1. RuSnAs₂ [No. 160]: DFT-PBE (remark: doubtful: it includes the strain energy of another functional's geometry) formation energy from the elements 0.14 eV per atom
2. Cu₃Co₇ [No. 38]: PET-OMat-S (machine-learned potential) formation energy from the elements 0.09 eV per atom
3. FeInF₄ [No. 15]: PBE+U formation energy from the elements -2.45 eV per atom
4. Nb₃Sr₂BaO₉ [No. 123]: r²SCAN+rVV10 (remark: doubtful: it includes the strain energy of another functional's geometry) formation energy from the elements -3.21 eV per atom